Simulation summary

La2Pt3Sn in P6_3/mmc, no. 194, neutral Pt-on-Sn antisite, 36-atom simulation cell by DFT (r2SCAN) → density of states N(E) averaged over approximately E_F ± 0.4 eV 0.662 states/eV per atom
Ta6NbN7 in Pm, no. 6 by hybrid DFT (HSE06) → density of states N(E) averaged over approximately E_F ± 0.4 eV 0.027 states/eV per atom
Sc4ZnC2Bi in P-6m2, no. 187 by DFT (r2SCAN) → density of states N(E) averaged over approximately E_F ± 0.4 eV 0.527 states/eV per atom
Ti6Ir7Al16 in Fm-3m, no. 225, Pd-for-Ir substitution (site 1 of 2), 1 in every 7 substituted by LAK → density of states N(E) averaged over approximately E_F ± 0.4 eV 0.423 states/eV per atom